Compound  Space group  Method  Density of states at the Fermi energy [per eV per atom]
K(NH3)2S  C2/c  r2SCAN+rVV10  0.00
AuSnTe4  P2/m  r2SCAN+rVV10  0.38
Ca2Pd4InSi3  P-4m2  DFT-r2SCAN  0.46
BaSr4Al5Sn  P-6m2  DFT-r2SCAN  0.38
Na3CePa2Te6  C2/m  r2SCAN+rVV10  0.60
monoclinic In5 Ni2 Ti4  P2/m, no. 10  DFT-r2SCAN  0.37
La2PTe  R-3m  r2SCAN+rVV10  0.44
tetragonal Fe1 Pt12 Ti3  P4/mmm, no. 123  DFT-r2SCAN  0.34
monoclinic Co1 Ir5  C2/m, no. 12  DFT-r2SCAN  0.89
tetragonal In1 Pd2 Y3  P4/mmm, no. 123  DFT-r2SCAN  0.57
orthorhombic Ga1 In1 Mg2 Pd2  Pmc21, no. 26  DFT-r2SCAN  0.33
monoclinic Au4 La3 Rh2  C2/m, no. 12  DFT-r2SCAN  0.47
monoclinic Ga4 In5  C2/m, no. 12  DFT-r2SCAN  0.39
Cr5Mn4  I4/mmm  DFT-r2SCAN  0.65
monoclinic Ba1 Ir2 Si2  P21/c, no. 14  DFT-r2SCAN  0.31
rhombohedral Al2 Au4 Mg1 Zn1  R-3m, no. 166  DFT-r2SCAN  0.23